NiTi₂ in Fm3̄m, platinum incorporated on the nickel sublattice (PtNi), 1 in every 8 substituted by SCAN => density of states within about 0.4 eV of the Fermi level 1.180 states/eV per atom, spin polarisation near the Fermi level 22.98 %, net spin moment of the cell 9.464 μB, largest spin moment on one atom 0.617 μB
ordered Sn₀.₅Ge₀.₅ in P3m1, silicon incorporated on the germanium sublattice (SiGe) (next to 4 Ge), 1 in every 12 substituted by DFT-PBEsol => density of states within about 0.4 eV of the Fermi level 0.154 states/eV per atom
Ti3Ta2Ru5 in P2/m by DFT-r2SCAN => density of states within about 0.4 eV of the Fermi level 0.868 states/eV per atom
AlFeCo₂ in P4/mmm, molybdenum incorporated on the iron sublattice (MoFe), 25% Mo doping by DFT-PBEsol => density of states within about 0.4 eV of the Fermi level 0.689 states/eV per atom, spin polarisation near the Fermi level -3.12 %, net spin moment of the cell 16.23 μB, largest spin moment on one atom 2.664 μB
Si₂CGe in P3m1, boron incorporated on the carbon sublattice (BC) (site 2 of 2), 12.5% B doping by r2SCAN+D3(BJ) => density of states within about 0.4 eV of the Fermi level 0.097 states/eV per atom
In5AlN4AsP in Cm by DFT (LDA) => density of states within about 0.4 eV of the Fermi level 0.070 states/eV per atom, energy of mixing from In5AlN4P2 and In5AlN4As2 in the Cm structure -0.796 meV/atom
B2 TiOs, platinum incorporated on the osmium sublattice (PtOs), 1 in every 16 substituted by DFT-PBE => density of states within about 0.4 eV of the Fermi level 0.314 states/eV per atom
PtAu in R3̄m by DFT (LDA) => density of states within about 0.4 eV of the Fermi level 0.687 states/eV per atom
Ti₂W₃CN₄ in P3m1, neutral vacant titanium site (VTi) (site 1 of 2), calculated in a cell of 40 atoms by optB88-vdW => density of states within about 0.4 eV of the Fermi level 0.297 states/eV per atom
W₃NbC₃ in Cm by DFT-r2SCAN => density of states within about 0.4 eV of the Fermi level 0.349 states/eV per atom
YTh3P8 in Pm, Se substituting for P (site 7 of 8), 1 in 16 by DFT-r2SCAN => density of states within about 0.4 eV of the Fermi level 0.233 states/eV per atom
ordered Hf₀.₇₅Zr₀.₂₅N in Pm3̄m, neutral zirconium-on-hafnium antisite defect (ZrHf), calculated in a cell of 32 atoms by DFT-PBE => density of states within about 0.4 eV of the Fermi level 0.306 states/eV per atom
TiNbO₄ in Pnc2 by DFT-PBE => density of states within about 0.4 eV of the Fermi level 0.539 states/eV per atom, spin polarisation near the Fermi level 39.01 %, largest spin moment on one atom 0.359 μB
ordered W₀.₂₅Mo₀.₇₅C in P6₃/mmc by DFT-PBE => density of states within about 0.4 eV of the Fermi level 0.347 states/eV per atom
ordered HfTa₀.₅Nb₀.₅C₂ in C2/m, yttrium incorporated on the hafnium sublattice (YHf) (site 3 of 3), 12.5% Y doping by DFT-PBE => density of states within about 0.4 eV of the Fermi level 0.288 states/eV per atom
LiMg₂Pt in Fm3̄m, neutral vacant magnesium site (VMg), calculated in a cell of 32 atoms by optB88-vdW => density of states within about 0.4 eV of the Fermi level 0.338 states/eV per atom
Nb₃Sb in P4₂/mmc, neutral carbon interstitial defect (Cᵢ), biaxially strained by -2.4% in the (001) plane, cell of 32 atoms by DFT-PBE => density of states within about 0.4 eV of the Fermi level 0.488 states/eV per atom
ZrSeTe in P6̄m2, arsenic incorporated on the tellurium sublattice (AsTe), 12.5% As doping by rev-vdW-DF2 (remark: doubtful: the average over energy may be far from the value at the Fermi level itself, and can even change the other way) => density of states within about 0.4 eV of the Fermi level 0.501 states/eV per atom
MoC in F4̄3m by DFT-PBEsol => density of states within about 0.4 eV of the Fermi level 0.680 states/eV per atom
SnPtTe₄ in P2/m by DFT-PBEsol => density of states within about 0.4 eV of the Fermi level 0.403 states/eV per atom
Ag₅Pb₂O₆ in P3̄1m, gallium incorporated on the lead sublattice (GaPb), 1 in every 4 substituted by DFT-r2SCAN => density of states within about 0.4 eV of the Fermi level 0.062 states/eV per atom
B2 NiMn, platinum incorporated on the nickel sublattice (PtNi), 12.5% Pt doping by DFT-PBEsol => density of states within about 0.4 eV of the Fermi level 0.793 states/eV per atom, spin polarisation near the Fermi level -34.57 %, net spin moment of the cell 34.69 μB, largest spin moment on one atom 3.482 μB
MoW₂N₃ in R32 by DFT-r2SCAN => density of states within about 0.4 eV of the Fermi level 0.531 states/eV per atom
LiAg₂Cd in Fm3̄m by DFT (LDA) => density of states within about 0.4 eV of the Fermi level 0.299 states/eV per atom